{"formula": "orthorhombic tridymite (silica)", "sg": "C222₁", "case": "(110) face, film thickness 13.1 Å", "xc": "DFT (PBE)", "calculated bandgap energy [eV]": 1.74, "measured": "bulk SiO2 (phase not stated): band gap 8.95 eV"}
{"formula": "zinc-blende GaP", "sg": "F-43m", "case": "(110) surface, 5.8 Å film", "xc": "PBEsol+D3(BJ)", "calculated bandgap energy [eV]": 0.29, "measured": "bulk GaP (sphalerite, F-43m): band gap 2.24 eV (298 K)"}
{"formula": "In3AlGaN5", "sg": "Cm", "xc": "PBE0@PBE", "calculated bandgap energy [eV]": 2.04}
{"formula": "antimony(III) telluride", "sg": "Pnma", "case": "2D sheet, 2 monolayers", "xc": "HSE06@PBE", "calculated bandgap energy [eV]": 0.83, "measured": "Sb2Te3 (phase not stated): band gap 0.3 eV (approximate value, p-type)"}
{"formula": "ordered Si₀.₅Ge₀.₅(100) surface", "sg": "Pmma", "case": "H-passivated thin film, t = 4.0 Å", "xc": "vdW-DF-cx", "calculated bandgap energy [eV]": 2.23, "measured": "Si0.5Ge0.5 (alloy, amorphous): optical gap 1.43 eV (film, hydrogenated a-Si,Ge:H, about 50 at.% Ge, magnetron sputtered, Tauc plot)"}
{"formula": "tellurium-I(0001) surface", "case": "film thickness 15.9 Å", "xc": "hybrid DFT (HSE06)", "calculated bandgap energy [eV]": 0.00, "measured": "bulk Te (P3121): band gap 0.33 eV (298 K)"}
{"formula": "ReWS₄", "sg": "Cm", "xc": "optB88-vdW", "calculated bandgap energy [eV]": 0.00}
{"formula": "fluorite-type magnesium fluoride", "xc": "HSE06@PBE", "calculated bandgap energy [eV]": 8.59, "measured": "MgF2 (P42/mnm): optical gap 11.8 eV (single crystal)"}
{"formula": "sodium yttrium fluoride(112̄0) surface", "sg": "R3̄m", "case": "film thickness 7.9 Å", "xc": "PBE0@PBE", "calculated bandgap energy [eV]": 9.05}
{"formula": "Na2HgO2", "sg": "I4/mmm", "xc": "PBE0@PBE", "calculated bandgap energy [eV]": 3.98}
{"formula": "CoW₂B₂(100) surface", "sg": "Immm", "case": "film thickness 9.5 Å", "xc": "DFT (PBE)", "calculated bandgap energy [eV]": 0.00}
{"formula": "NbZrPb₂O₆", "sg": "P4/m", "xc": "DFT (PBE)", "calculated bandgap energy [eV]": 0.00}